Computed values

Compound; Symmetry; Case; Functional; Remark; Result
Fr2NpCl6 (francium neptunium chloride); No. 164; -; r2SCAN+rVV10; -; m_e* (∥ ab) 9.1 mₑ
Y2MnHfO6 (yttrium manganese hafnium oxide); No. 14; -; HSE06; -; "calculated E_g (direct) 4.63 eV; calculated band gap with SOC 4.62 eV"
Hf3Zr3MnTe2 (hafnium zirconium manganese telluride); No. 189; -; r²SCAN; -; N(E_F) with SOC 0.56 per eV per atom
NiPdF6 (nickel palladium fluoride); No. 148; -; r2SCAN+U; -; "modulus of rigidity 35.2 GPa; tensile modulus 85.5 GPa; Poisson ratio 0.22; mass density 4.94 g/cc; bulk modulus B 47.0 GPa; universal anisotropy 2.4"
intermetallic Er5Pt4; No. 62; -; r²SCAN; 4f levels left out; calculated band gap E_g 0.0 eV
Na2AgPaCl8 (sodium silver protactinium chloride); No. 10; -; HSE06; -; calculated band gap E_g 2.1 eV
BaPt2SnSb (barium platinum tin antimonide); No. 11; -; r²SCAN; -; DOS(E_F) 0.45 per eV per atom
intermetallic Ti5Zn2In; No. 139; -; r²SCAN; -; "number of electrons in occupied 5p states per In atom 2.8; In 5p-band center vs. E_F (occupied states) -2.51 eV"
NaCaPuCl6 (sodium calcium plutonium chloride); No. 163; -; r2SCAN+U; -; "d_NN(Ca–Cl) 2.74 Å; d_NN(Pu–Cl) 2.74 Å; d_NN(Na–Cl) 2.88 Å"
Au6Ga2Ge; C2/m; -; r²SCAN; -; "unscreened Drude plasma energy 6.36 eV; lowest unscreened intraband plasma energy over electric-field directions 5.70 eV; energy of the lowest plasmon mode 11.38 eV; quasi-static Q_LSPR (−ε_1/ε_2) at 633 nm 1.0; solar absorptance of an opaque sample 24 %; daylight transmission at 10 nm thickness 22 %"
Mg6Sb2PN; No. 225; -; r2SCAN shifted to the HSE06 gap; -; "long-wavelength limit of the optical refractive index n_∞ 3.47; high-frequency dielectric constant 12.1; refractive index at 589 nm 4.18; direct optical absorption onset E_onset at 1 μm⁻¹ 1.24 eV; calculated absorption onset relative to the band gap 0.02 eV; direct optical absorption onset E_onset at 10 μm⁻¹ 2.19 eV"
LiNpBr4; Imma; -; HSE06; -; calculated band gap E_g 3.5 eV
C16H15Cl2NO2S; P-1; -; r2SCAN+rVV10; -; "E_hull 267 meV/atom; crystal binding energy relative to isolated atoms 4.84 eV/atom; mass density 1.54 g/cc"
intermetallic YZr2Zn6; No. 191; -; r²SCAN; -; "Im ε_inter at ħω = 0.5 eV 69; Im ε_inter at ħω = 0.75 eV 24; Im ε_inter at ħω = 1 eV 21; Im ε_inter at ħω = 1.25 eV 23; Im ε_inter at ħω = 1.5 eV 24; Im ε_inter at ħω = 2 eV 13"
intermetallic Y3MnFe8; No. 160; -; r²SCAN; -; "d ln M/d ln V 0.77; bulk modulus B 93.3 GPa"
Pd2AgSb2; C2/m; 121Sb Mössbauer spectrum; r²SCAN; -; "Sb isomer shift δ (vs. InSb) -1.12 mm/s; eQV_zz(Sb) -2.69 mm/s; V_zz at the Sb nucleus 6.13 ×10²¹ V/m²; EFG asymmetry parameter η at the Sb site 0.59"